Q: What does scalar-relativistic r2SCAN give for a free pair of neutral lithium and mercury atoms (head-on impact, CM-frame energies, lowest electronic state obtained) (remark: not checked against measurements)?
A: The apsis of the collision at 1 eV is 1.978 angstrom, the apsis of the collision at 3 eV is 1.702 angstrom, the apsis of the collision at 10 eV is 1.357 angstrom, the apsis of the collision at 30 eV is 1.064 angstrom, the apsis of the collision at 100 eV is 0.780 angstrom and the apsis of the collision at 300 eV is 0.554 angstrom.

Task: estimate the LDA on r2SCAN+rVV10 geometries result for an m-ZrO₂ (1̄11) slab in vacuum (P21/c, 6 cation layers) (bare, defects per 44 Å²: 1 Sr on Zr and 1 V_O, dopant position: cation layer 2 (surface = 1)) (remark: not checked against measurements).
Answer: E_sol vs. SrO (rock salt, consumed) and ZrO₂ (monoclinic, released) 0.925 eV per Sr and E_vac offset change vs. undoped film (dopant-side face − far face) -0.17 eV